DFT results

Calculations on (111) cleavage with B occupying interstitial sites on the fracture plane in cobalt silicide CoSi2 (space group Fm-3m) (fluorite prototype, 2.05 B/nm² or 1 per 4 primitive cells in the plane, uncharged cell, cleavage between planes with d = 1.53 Å, Si outermost on both fracture surfaces) with r2SCAN (remark: not checked against measurements) yield a rigid ΔW_sep per B atom (doped minus pure crystal) of -0.88 eV, a maximum traction under rigid separation of 27.5 GPa and a relative change in cohesive strength (peak traction) vs. the pure crystal of -10.6 %.
With r2SCAN, we obtain for cleavage through a sheet of interstitial B in the (111) plane of Rh (space group Fm-3m) (4.0 B per nm² or 1 per 4 primitive cells of the plane, neutral cell, cut between atomic planes 2.19 Å apart) (remark: not checked against measurements; r2SCAN probably overstates the clean faces' magnetism) a rigid ΔW_sep per B atom (doped minus pure crystal) of 0.05 eV, a maximum traction under rigid separation of 33.6 GPa and a relative change in cohesive strength (peak traction) vs. the pure crystal of -2.6 %.